DFT results

crystal & system & functional & shortest C-Nb bond length between adsorbate and surface [Å] \\
\hline
CO adsorption complex on clean Nb(110) & coverage 0.81 per nm², intact & vdW-DF2 & 2.07 \\